Computed values

DFT-r2SCAN run on InGaZnO4 (amorphous, quench rate = 270 K/ps), Zn atom (neighbours O at 1.92, 2.02, 2.02 and 2.10 Å; nearest metal Zn at 2.79 Å; 4.15 Å from the defect) at interstitial H (charge 0; as H on metal; nearest metals Zn at 1.7 Å, Ga at 2.4 Å, Zn at 2.5 Å, Ga at 2.8 Å and In at 3.0 Å) (remark: a learned potential made the glass; the structure isn't a minimum in HSE06; this form is never the stable one in HSE06) finished: net s spin on the atom (in its PAW sphere) = -0.001 electrons, net p spin on the atom (in its PAW sphere) = 0.002 electrons, net d spin on the atom (in its PAW sphere) = 0.006 electrons